Calculated properties

According to SCAN, Ge2Sc2Te5 (space group P-3m1) (P-3m1 order with 14% unlike pairs) (remark: doubtful: it includes the strain energy of another functional's geometry) has a total energy minus that of the P-3m1 configuration in which 29% of pairs are unlike of 0.441 meV atom⁻¹.
At the revPBE level, Al2CoCu (space group P4/mmm) shows a B0 of 143 GPa.
According to r2SCAN+D3(BJ), ordered W0.25Mo0.75Se0.75Te1.25 (space group Pm) (-1.5% biaxial strain in the (001) plane) has an average DOS within approximately ±0.4 eV of the Fermi level of 0.243 states/eV per atom, a strain energy Es of 6.047 meV atom⁻¹ and a mean in-plane stress (negative in compression) of -2.780 GPa.
According to r2SCAN, IrSi2 (space group Fm-3m) (-2.4% uniaxial strain along [001]) (remark: without LO-TO splitting) has a highest Γ-point phonon frequency of 326 cm^-1.
At the PBE level, Ni6PtFe (space group P4/mmm) (-1.5% uniaxial strain along [001]) shows a cell parameter a of 3.626 angstrom, a unit-cell parameter c of 7.067 angstrom, a mass per unit volume of 10.78 g/cc, an average distance from each atom to its closest neighbor of 2.499 angstrom, a shortest bond length from Fe to its first coordination sphere of 2.478 angstrom and a largest Fe–ligand distance in the first coordination shell of 2.564 angstrom.
According to RPBE, an isolated sheet of Bi2Sb4Te9 has a computed lowest direct band-gap energy E_dir of 1.036 eV.
According to PBEsol, Y2SiWO8 (space group I-4) (+1.5% uniaxial strain along [001]) has an avg. transverse strain εT of -0.334 %.
At the PBE+D3(BJ) level, ordered NbW0.5Mo0.5S4 (space group Cm) (-2.4% biaxial strain in the (100) plane) shows a cell parameter a of 11.95 angstrom, a unit cell dimension b of 3.154 angstrom, a unit-cell parameter c of 10.95 angstrom, a mass per unit volume of 5.875 g/cc, an average distance from each atom to its closest neighbor of 2.404 angstrom and a shortest bond length from Mo to its first coordination sphere of 2.397 angstrom.